Simulation summary

r2SCAN+rVV10 predicts that NpSeBr9 in P21/m has a cell volume per atom of 33.3 Å^3/atom.

r2SCAN+rVV10 gives YAuBi2 in I4/mmm a cell volume per atom of 25.8 Å^3/atom.